First-principles data

1. RbKUBr6 (P-31c): r2SCAN+U shifted to the HSE06 gap refractive index at 589 nm (across c) 1.70, refractive index at 589 nm (along c) 1.69
2. tetragonal Li₆RuN₄ (P4₂/nmc): r2SCAN shifted to the HSE06 gap refractive index at 589 nm (across c) 4.11, refractive index at 589 nm (along c) 3.40
3. monoclinic Rb₃DyHo₂O₆ (C2/m): r2SCAN shifted to the HSE06 gap refractive index at 589 nm (perpendicular to the ab plane) 1.81, refractive index at 589 nm (along a) 1.88, refractive index at 589 nm (along b) 1.88
4. orthorhombic Fr₂Ag₂TiSe₄ (C222): r2SCAN+rVV10 shifted to the HSE06 gap refractive index at 589 nm (along a) 2.57, refractive index at 589 nm (along b) 2.49, refractive index at 589 nm (along c) 2.55
5. monoclinic NaTbSi₂O₆ (P2₁/c): r2SCAN shifted to the HSE06 gap refractive index at 589 nm (at 6° from c) 1.62, refractive index at 589 nm (along b) 1.63, refractive index at 589 nm (nearly perpendicular to the bc plane) 1.65
6. Ca6P2NBr3 (C2/m): r2SCAN+rVV10 shifted to the HSE06 gap refractive index at 589 nm (perpendicular to the ab plane) 2.36, refractive index at 589 nm (along b) 2.44, refractive index at 589 nm (along a) 2.44
7. C6H3FeN2O5 (C2/c): r2SCAN+rVV10 shifted to the HSE06 gap refractive index at 589 nm (at 36° from a) 1.82, refractive index at 589 nm (along b) 1.96, refractive index at 589 nm (at 37° from c) 2.10
8. Cd(NH3)2F2 (C2/m): r2SCAN+rVV10 shifted to the HSE06 gap refractive index at 589 nm (along b) 1.55, refractive index at 589 nm (at 19° from c) 1.56, refractive index at 589 nm (at 26° from a) 1.59
9. Ba3SmRu2O9 (P63/mmc): r2SCAN shifted to the HSE06 gap refractive index at 589 nm (across c) 2.24, refractive index at 589 nm (along c) 2.78
10. monoclinic CsCeAgSe₃ (P2₁/m): r2SCAN+rVV10 shifted to the HSE06 gap refractive index at 589 nm (at 31° from c) 2.54, refractive index at 589 nm (at 52° from a) 3.12, refractive index at 589 nm (along b) 3.10
11. tetragonal Cs₃WF₇ (P4/mbm): r2SCAN+U shifted to the HSE06 gap refractive index at 589 nm (across c) 1.58, refractive index at 589 nm (along c) 1.59
12. LiBiZnF6 (P-31c): r2SCAN shifted to the HSE06 gap + spin-orbit coupling refractive index at 589 nm (across c) 1.68, refractive index at 589 nm (along c) 1.69
13. orthorhombic Rb₂UF₈ (Imm2): r2SCAN shifted to the HSE06 gap refractive index at 589 nm (along a) 1.63, refractive index at 589 nm (along b) 1.66, refractive index at 589 nm (along c) 1.61
14. triclinic C₁₀H₆Br₂O₂S₃ (P1̄): r2SCAN+rVV10 shifted to the HSE06 gap refractive index at 589 nm (at 43° from a) 1.69, refractive index at 589 nm (at 48° from c) 2.02, refractive index at 589 nm (at 33° from b) 2.26
15. triclinic Na₂Mg(SeO₄)₂·2H₂O (P1̄): r2SCAN shifted to the HSE06 gap refractive index at 589 nm (at 14° from a) 1.62, refractive index at 589 nm (at 51° from c) 1.64, refractive index at 589 nm (at 39° from c) 1.66
16. orthorhombic Rb₆H₄S (Cmcm): r2SCAN+rVV10 shifted to the HSE06 gap refractive index at 589 nm (along a) 1.74, refractive index at 589 nm (along b) 1.77, refractive index at 589 nm (along c) 1.76
17. CaCd3(CO3)4 (R32): r2SCAN shifted to the HSE06 gap refractive index at 589 nm (across c) 1.77, refractive index at 589 nm (along c) 1.59
18. triclinic Ca₂P₂O₇·2H₂O (P1̄): r2SCAN shifted to the HSE06 gap refractive index at 589 nm (at 32° from b) 1.57, refractive index at 589 nm (at 48° from a) 1.59, refractive index at 589 nm (at 35° from c) 1.59
19. monoclinic Ge₂Nb₂O₇ (P2₁): r2SCAN shifted to the HSE06 gap refractive index at 589 nm (at 17° from a) 2.36, refractive index at 589 nm (along b) 2.40, refractive index at 589 nm (at 11° from c) 2.49
20. orthorhombic CsKLiCl₃ (Cmcm): r2SCAN+rVV10 shifted to the HSE06 gap refractive index at 589 nm (along a) 1.59, refractive index at 589 nm (along b) 1.59, refractive index at 589 nm (along c) 1.58
21. monoclinic TlMoF₆ (C2/m): r2SCAN+U shifted to the HSE06 gap refractive index at 589 nm (at 31° from a) 1.75, refractive index at 589 nm (along b) 1.77, refractive index at 589 nm (at 42° from c) 1.79
22. monoclinic C₆H₈KNO₄ (C2/c): r2SCAN+rVV10 shifted to the HSE06 gap refractive index at 589 nm (at 47° from a) 1.70, refractive index at 589 nm (at 23° from c) 1.74, refractive index at 589 nm (along b) 1.78
23. BaPbSi2O6 (Cmcm): r2SCAN shifted to the HSE06 gap + spin-orbit coupling refractive index at 589 nm (along a) 1.82, refractive index at 589 nm (along b) 1.78, refractive index at 589 nm (along c) 1.82
24. trigonal PbFeNpO₆ (P3̄1c): r2SCAN+U shifted to the HSE06 gap refractive index at 589 nm (across c) 2.76, refractive index at 589 nm (along c) 2.53
25. monoclinic Li₃CeY₂S₆ (C2/m): r2SCAN shifted to the HSE06 gap refractive index at 589 nm (perpendicular to the ab plane) 2.15, refractive index at 589 nm (along a) 2.24, refractive index at 589 nm (along b) 2.24
26. tetragonal Hf₂ZrGeO₈ (I4̄2m): r2SCAN shifted to the HSE06 gap refractive index at 589 nm (across c) 2.11, refractive index at 589 nm (along c) 2.05
27. Ca8P5Cl (I-4): r2SCAN shifted to the HSE06 gap refractive index at 589 nm (across c) 3.01, refractive index at 589 nm (along c) 3.08
28. triclinic C₃₂H₂₆Mn₂N₄O₁₀ (P1̄): r2SCAN+rVV10 shifted to the HSE06 gap refractive index at 589 nm (at 28° from a) 1.56, refractive index at 589 nm (at 48° from c) 1.90, refractive index at 589 nm (at 51° from b) 2.05
29. PbSb2Te4 (R-3m): r2SCAN+rVV10 shifted to the HSE06 gap refractive index at 589 nm (across c) 5.13, refractive index at 589 nm (along c) 7.18
30. Ce3Sb2N2 (C2/m): r2SCAN shifted to the HSE06 gap refractive index at 589 nm (nearly perpendicular to the bc plane) 2.58, refractive index at 589 nm (along b) 3.82, refractive index at 589 nm (at 5° from c) 3.60
31. Sr2FeWO6 (P21/c): r2SCAN+U shifted to the HSE06 gap refractive index at 589 nm (nearly perpendicular to the ab plane) 2.30, refractive index at 589 nm (at 8° from a) 2.45, refractive index at 589 nm (along b) 2.53
32. orthorhombic SrMnN₂ (Cmce): r2SCAN shifted to the HSE06 gap refractive index at 589 nm (along a) 2.63, refractive index at 589 nm (along b) 2.96, refractive index at 589 nm (along c) 4.24